the monoclinic BaAg2SnS2Se2(100) surface (#5) (12.3 Å film) was studied in r2SCAN+SOC, where its theoretical energy band gap equals 1.15 eV.
A neutral vacancy on the F sublattice (V_F) (5-fold site) in trigonal Rb3NaBe2F8 (#164) (28-atom cell, from the pure elements) was studied in DFT-PBEsol, where its E_form equals 6.76 eV.
Within DD-RSH-CAM, a neutral Pb-on-Br antisite (site 2 of 3) in Pb2SnBr6 (R-3m) (36-atom cell) is found to have a theoretical HOMO-LUMO energy gap ΔE_HL of 1.500 eV, a net μ_spin per cell of 3 μB and a highest spin magnetic moment among all atomic sites of 1.031 μB.
Within SCAN, the (010) surface of Al5P2As2Sb (Cm) (8.0 Å film) (remark: doubtful: it includes the strain energy of another functional's geometry) is found to have a specific surface energy of 0.84 J/m².
Within hybrid DFT (HSE06), the monoclinic Ca2NbN3(001) surface (#15) (5.3 Å film) is found to have a mean NN distance of 2.030 Å, a vertical distance between the film's topmost and bottommost nuclei of 4.785 Å and a minimum distance between any two atoms of 1.857 Å.
monoclinic SrPb2Te3 (#12) was studied in GLLB-SC (remark: doubtful), where its average electron effective mass equals 0.18 m_0.
Within DFT-PBEsol, the hexagonal YAlCO(11-20) surface (#186) (5.1 Å film) is found to have an ionization potential of 3.54 eV.
B incorporated on the Al sublattice (B_Al) in beta-Al2TiO5 (1 in 12) was studied in B3PW91, where its theoretical widest gap in the density of states around E_F equals 4.986 eV and its theoretical HOMO-LUMO energy gap ΔE_HL equals 4.986 eV.